At the r2SCAN on r2SCAN+rVV10 geometries level, WS₂ (2H polytype, P63/mmc) containing 3.7×10²⁰ Nb atoms per cm³ on 2% of its W lattice sites (bulk layered material, ordered neutral dopants, lattice constants fixed at pristine r2SCAN+rVV10 values, SOC neglected) (remark: not checked against measurements) shows a band velocity renormalization v/v_undoped at the Fermi surface (corrected for Brillouin-zone folding) of 0.98, a spectral weight of the unfolded band at the Fermi surface of 89 %, a Nb band character at EF of 4.1 % and a host band weight on the substitution site before doping (at the Fermi surface) of 1.3 %.